Computed values

PET-MAD-S 1.6 (machine-learned potential) gives TlKAs2F12 (P-1) a formation energy of -2.51 eV per atom.
PET-OMAD-S (machine-learned potential) predicts that ZnSiPAs (I212121) has a formation energy of -0.24 eV per atom.
DFT (r2SCAN) predicts that ordered CdS0.5Se0.5 (Cm) (Cm atomic arrangement with 56% mixed pairs) has a formation energy of -0.77 eV per atom.
TPSS predicts that NbSiC2 (P3m1) (remark: doubtful: it includes the strain energy of another functional's geometry) has a formation energy of -0.04 eV per atom.